Computed values

Q: What does r2SCAN+rVV10 give for a short-circuited TiN(111)/ZrO$_{2}$(001)/TiN(111) capacitor with a polar Pca2_1 film and Ti-terminated electrodes (8 cation planes thick, rock-salt TiN strained to fit the film, abrupt single-domain model, polarization counted from cubic fluorite, with 1 O removed for each outermost cation at its top interface, polarized away from the top interface) (remark: not checked against measurements; a band edge is near the Fermi level in r2SCAN+rVV10, so carriers may spill into the film)?
A: The out-of-plane zero-field polarization of the structure at the film center, relative to cubic fluorite is 42.0 μC/cm2 and the electric displacement field at the center of the film is 39.7 μC/cm2.